DFT results

| Compound | Symmetry | System | Method | Remark | Result | experimental value |
|---|---|---|---|---|---|---|
| perovskite SrTiO$_3$ supercell of 8 formula units with 1 Sr vacancy and 1 O vacancy | - | most stable configuration found, fully relaxed, monoclinic Cm, pseudocubic a ≤ b ≤ c | r2SCAN+rVV10 | not checked against measurements | cell parameter a 3.887 Å; lattice parameter b 3.887 Å; c 3.894 Å; unit-cell volume per formula unit (V/Z) 58.84 Å3; average M–X–M angle between connected octahedra 169.7 degrees | - |
| AlN constrained to the flat-layered hexagonal structure and containing 12.5% Be on a cation basis plus compensating V_N on 4.17% of the N sublattice | - | no applied stress, one SQS realization with cell contents Al$_{42}$Be$_6$N$_{46}$ | r2SCAN+rVV10 | not checked against measurements | unit-cell parameter a 3.273 Å; lattice parameter c 4.110 Å | - |
| BaHg | Pm$\bar{3}$m | - | DFT (r2SCAN) | - | a-axis lattice constant 4.163 Å | a = 4.133 Å (CsCl type) |
| polar orthorhombic (Pca21) Hf$_{0.5}$Zr$_{0.5}$O$_2$ with Y on 6.25% of the cation sites and compensating vacancies on 1.56% of the O sites | - | (001) film, -1% epitaxial strain, one Hf$_{15}$Zr$_{15}$Y$_2$O$_{63}$ SQS supercell | DFT (r2SCAN) | not checked against measurements | unit-cell parameter a 5.225 Å; lattice constant b 5.016 Å; lattice parameter c 5.139 Å | - |
| wurtzite Al0.67Sc0.33N with Ge on 6.25% of the cation sites and compensating vacancies on 2.08% of the cation sites | - | stress-free, one quasi-random Al28Sc16Ge3N48 cell | hybrid DFT (HSE06) | not checked against measurements | unit-cell parameter a 3.270 Å; lattice parameter c 5.003 Å | - |
| layered hexagonal (held flat) GaN with Ca on 25% of the cation sites and Hf on 25% of the cation sites | - | stress-free, one quasi-random Ga24Ca12Hf12N48 cell | DFT (LDA) | not checked against measurements | unit-cell parameter a 3.572 Å; lattice parameter c 4.600 Å | - |
| YPdIn | P-62m | - | DFT (r2SCAN) | - | a-axis lattice constant 7.692 Å; c 3.824 Å | a = 7.649, c = 3.819 Å (Fe2P type) |
| polar orthorhombic (Pca21) HfO2 with La on 12.5% of the cation sites and compensating vacancies on 3.12% of the O sites | - | (111) film at 0% biaxial strain, one quasi-random Hf28La4O62 cell | DFT (PBEsol) | not checked against measurements | unit-cell parameter a 5.250 Å; lattice constant b 5.089 Å; lattice parameter c 5.152 Å | - |
| wurtzite GaN alloyed with La at 8.33% of the cation sites | - | (0001) film, 0% epitaxial strain, one Ga$_{44}$La$_4$N$_{48}$ SQS supercell | r2SCAN+rVV10 | not checked against measurements | unit-cell parameter a 3.248 Å; lattice parameter c 5.249 Å | - |
| sphalerite-type GaN with Zn and Ti occupying 4.17% and 4.17% of the cation sublattice, respectively | - | no applied stress, one SQS realization with cell contents Ga$_{44}$Zn$_2$Ti$_2$N$_{48}$ | DFT (PBEsol) | not checked against measurements | unit-cell parameter a 4.505 Å | - |
| 8-formula-unit anatase TiO$_2$ cell containing 2 Y_Ti and 2 F_O | - | lowest-energy config. found, stress = 0, SG P$\bar{1}$, ideal anatase axes, a ≤ b | r2SCAN+rVV10 | not checked against measurements; the anatase cell is partly reconstructed | cell parameter a 3.661 Å; lattice parameter b 3.741 Å; c 10.804 Å; unit-cell volume per formula unit (V/Z) 36.53 Å3; largest cell-angle deviation Δθ$_{max}$ from 90° 9.0 degrees | - |
| wurtzite GaN alloyed with Lu at 33.3% of the cation sites | - | (0001) film, +3% epitaxial strain, one Ga$_{32}$Lu$_{16}$N$_{48}$ SQS supercell | DFT (PBEsol) | not checked against measurements | unit-cell parameter a 3.460 Å; lattice parameter c 5.090 Å | - |
| rutile TiO2 with 1 In for Ti and 1 Sb for Ti in 8 formula units | - | lowest arrangement found, stress-free, space group Cm, the ideal rutile cell's axes a ≤ b | DFT (LDA) | not checked against measurements | cell parameter a 4.610 Å; lattice parameter b 4.610 Å; c 2.988 Å; unit-cell volume per formula unit (V/Z) 31.75 Å3; largest cell-angle deviation Δθ$_{max}$ from 90° 0.1 degrees | - |
| zinc blende Al0.67Sc0.33N with Ca on 4.17% of the cation sites and Si on 4.17% of the cation sites | - | stress-free, one quasi-random Al28Sc16Si2Ca2N48 cell | DFT (LDA) | not checked against measurements | unit-cell parameter a 4.518 Å | - |
| rutile TiO$_2$ codoped with 1 Al_Ti and 1 F_O per 8 f.u. | - | most stable configuration found, (101)-oriented film pseudomorphic on MoO$_2$, P1 symmetry, axes of the ideal rutile cell | r2SCAN+rVV10 | not checked against measurements; for one orientation of the dopants | cell parameter a 4.633 Å; lattice parameter b 4.848 Å; c 2.907 Å; unit-cell volume per formula unit (V/Z) 32.60 Å3; largest cell-angle deviation Δθ$_{max}$ from 90° 2.8 degrees | - |
| layered hexagonal phase of GaN containing zinc at 12.5% and titanium at 12.5% of the cation sites, constrained to stay flat | - | no applied stress, one SQS realization with cell contents Ga$_{36}$Zn$_6$Ti$_6$N$_{48}$ | DFT (LDA) | not checked against measurements | unit-cell parameter a 3.304 Å; lattice parameter c 4.612 Å | - |
| L12 TiPt3 | Pm-3m | - | DFT (r2SCAN) | - | a-axis lattice constant 3.921 Å | a = 3.898 Å (L1_2, 298 K) |
| Sc-substituted AlN in the layered hexagonal phase, kept flat, with Sc at 20.8% cation-site occupancy | - | no applied stress, one SQS realization with cell contents Al$_{38}$Sc$_{10}$N$_{48}$ | DFT (LDA) | - | unit-cell parameter a 3.358 Å; lattice parameter c 4.189 Å | - |
| wurtzite AlN with Hf on 18.8% of the cation sites and compensating vacancies on 6.25% of the cation sites | - | stress-free, one quasi-random Al36Hf9N48 cell | DFT (LDA) | not checked against measurements | unit-cell parameter a 3.203 Å; lattice parameter c 4.892 Å | - |
| rock salt AlN with Ca on 4.17% of the cation sites and Zr on 4.17% of the cation sites | - | stress-free, one quasi-random Al44Ca2Zr2N48 cell | DFT (r2SCAN) | not checked against measurements | unit-cell parameter a 4.113 Å | - |
| polar orthorhombic (Pca21) HfO2 with La on 6.25% of the cation sites and Ta on 6.25% of the cation sites | - | (001) film at 0% biaxial strain, one quasi-random Hf28La2Ta2O64 cell | DFT (LDA) | not checked against measurements | unit-cell parameter a 5.203 Å; lattice constant b 5.017 Å; lattice parameter c 5.034 Å | - |
| (Ba, Ta) co-doped anatase TiO$_2$ (1 Ba_Ti + 2 Ta_Ti in 8 f.u.) | - | minimum-energy configuration among those examined, symmetry P2, at zero applied stress, ideal anatase axes ordered a ≤ b | r2SCAN+rVV10 | not checked against measurements | cell parameter a 3.828 Å; lattice parameter b 3.828 Å; c 10.913 Å; unit-cell volume per formula unit (V/Z) 39.97 Å3; largest cell-angle deviation Δθ$_{max}$ from 90° 0.1 degrees | - |
| TiAl$_3$ | I4/mmm | - | DFT (r2SCAN) | - | a-axis lattice constant 3.825 Å; c 8.560 Å | - |
| polar orthorhombic (Pca21) ZrO$_2$ with Sc on 6.25% of the cation sites and compensating vacancies on 1.56% of the O sites | - | (001) film, +2% epitaxial strain, one Zr$_{30}$Sc$_2$O$_{63}$ SQS supercell | DFT (r2SCAN) | not checked against measurements | unit-cell parameter a 5.382 Å; lattice constant b 5.172 Å; lattice parameter c 5.052 Å | - |
| polar orthorhombic (Pca21) Hf$_{0.5}$Zr$_{0.5}$O$_2$ with Gd on 12.5% of the cation sites and compensating vacancies on 3.12% of the O sites | - | (001) film, 0% epitaxial strain, one Hf$_{14}$Zr$_{14}$Gd$_4$O$_{62}$ SQS supercell | DFT (PBEsol) | not checked against measurements | unit-cell parameter a 5.257 Å; lattice constant b 5.080 Å; lattice parameter c 5.129 Å | - |
| anatase cell of 8 TiO$_2$ units with 1 of its titanium atoms replaced by silicon | - | (101) thin film, 0% in-plane biaxial strain, P$\bar{4}$2m, in the ideal anatase cell setting | DFT (LDA) | not checked against measurements | cell parameter a 3.700 Å; lattice parameter b 3.701 Å; c 9.406 Å; unit-cell volume per formula unit (V/Z) 32.20 Å3 | - |
| Al,Ce-codoped polar orthorhombic (Pca2_1) HfO$_2$ with Al on 6.25% and Ce on 3.12% of the cation sites and compensating vacancies on 1.56% of the O sites | - | no applied stress, one SQS realization with cell contents Hf$_{29}$Al$_2$CeO$_{63}$ | DFT (r2SCAN) | not checked against measurements | unit-cell parameter a 5.248 Å; lattice constant b 5.025 Å; lattice parameter c 5.048 Å | - |
| polar orthorhombic (Pca21) Hf0.5Zr0.5O2 with Gd on 12.5% of the cation sites, Si on 6.25% of the cation sites and compensating vacancies on 3.12% of the O sites | - | stress-free, one quasi-random Hf13Zr13Gd4Si2O62 cell | DFT (PBEsol) | not checked against measurements; a more distorted form of the stress-free polar phase is lower | unit-cell parameter a 5.240 Å; lattice constant b 5.080 Å; lattice parameter c 5.105 Å | - |
| Lu-substituted Al$_{0.83}$Sc$_{0.17}$N in the layered hexagonal phase, kept flat, with Lu at 12.5% cation-site occupancy | - | no applied stress, one SQS realization with cell contents Al$_{34}$Sc$_8$Lu$_6$N$_{48}$ | DFT (PBEsol) | not checked against measurements | unit-cell parameter a 3.441 Å; lattice parameter c 4.307 Å | - |
| perovskite SrTiO3 with 4 Y for Sr and 4 Al for Ti in 8 formula units | - | one quasi-random cell, stress-free, space group P1, pseudocubic axes a ≤ b ≤ c | r2SCAN+rVV10 | not checked against measurements | cell parameter a 3.781 Å; lattice parameter b 3.791 Å; c 3.803 Å; unit-cell volume per formula unit (V/Z) 54.51 Å3; average M–X–M angle between connected octahedra 159.4 degrees; largest cell-angle deviation Δθ$_{max}$ from 90° 0.4 degrees | - |
| layered hexagonal (held flat) Al0.75Sc0.25N with B on 2.08% of the cation sites | - | stress-free, one quasi-random Al35Sc12BN48 cell | r2SCAN+rVV10 | not checked against measurements | unit-cell parameter a 3.371 Å; lattice parameter c 4.282 Å | - |
| TiO$_2$ in its rutile form | - | (100) film strained 25% of the way to the lattice of RhO2, space group Pnn2, the ideal rutile cell's axes | DFT (PBEsol) | not checked against measurements | cell parameter a 4.586 Å; lattice parameter b 4.562 Å; c 2.974 Å; unit-cell volume per formula unit (V/Z) 31.11 Å3 | - |